Computed values

| formula | symmetry | case | functional | density of states within about 0.4 eV of the Fermi level [states/eV per atom] | energy relative to the unstrained cell [meV/atom] | mean in-plane stress, positive in tension [GPa] |
|---|---|---|---|---|---|---|
| W3MoGeSi7 | Amm2 | +1.5% biaxial strain in the (010) plane | PBE | 0.177 | 8.919 | 6.716 |